Computed values

Within r2SCAN+rVV10, Ta2NiS5 in Cmcm, no. 63 is found to have a density of states at the Fermi level of 0.10 per eV per atom.
Within r2SCAN+U, Co2PaOsO8 in Cmmm is found to have a VB1–VB2 splitting in the spin channel of the VBM of 0.48 eV.
Within r2SCAN+rVV10, CdBi2 in I4/mmm, no. 139 is found to have a Fermi-level DOS including spin-orbit effects of 0.51 per eV per atom.
BaNb(BO3)2 in R-3, no. 148 was studied in r2SCAN, where its n(O 2p) per atom summed over filled states equals 5.0 and its O 2p-band center vs. VBM (occupied states) equals -6.30 eV.
Within r2SCAN, HoCoGa in Pnma is found to have a shortest Co–Ga bond length of 2.45 Å and a shortest Ho–Co bond length of 2.83 Å.
Within r2SCAN+rVV10, RbMnAuTe2 in Cmme, no. 67 is found to have a m*_DOS (electrons) of 0.68 m₀, an effective density of states in the conduction band at 300 K of 1.4e+19 per cm³, a splitting between the lowest CB and the next like-spin CB of 0.10 eV, a mh* of 0.94 m₀, a valence band DOS mass of 1.7 m₀ and a VB effective density of states at 300 K of 5.5e+19 per cm³.
Within r2SCAN, Sr3Ag2Al9 in Immm, no. 71 is found to have a n(Ag 4d) per atom summed over filled states of 9.8, an occupied Ag 4d band centre relative to EF of -5.54 eV, a n(Al 3p) per atom summed over filled states of 2.5 and an occupied Al 3p band centre relative to EF of -2.71 eV.
Within HSE06, LiPbMnO4 in Imma, no. 74 is found to have a computed lowest direct bandgap of 2.04 eV and a computed fundamental gap including spin–orbit effects of 1.95 eV.
LaGaC in C2/m, no. 12 was studied in r2SCAN, where its cell volume per atom equals 20.5 Å³ per atom.
Within r2SCAN, Co8Zn in I4/mmm, no. 139 is found to have a bulk modulus K of 197 GPa.
Within r2SCAN, Eu2InSbO7 in Imma, no. 74 is found to have a computed VBM–CBM gap of 0.28 eV.
Within r2SCAN shifted to the HSE06 gap, BiMgTaO5 in Pbca, no. 61 is found to have a long-wavelength index of refraction of 2.15, an ε∞ of 4.62, an index of refraction at 589 nm of 2.21, a long-wavelength birefringence of 0.020, a Δn(589 nm) of 0.028 and an Abbe no. of 26.